Simulation summary

In2ZnHf (P4/mmm, #123) | r²SCAN | average Bader volume of Hf: 16.8 Å^3 | average Bader volume of Zn: 17.7 Å^3 | average Bader volume of In: 22.2 Å^3
Po3Br (P-1, #2) | r²SCAN+rVV10 | density of states at the Fermi level: 0.037 per eV per atom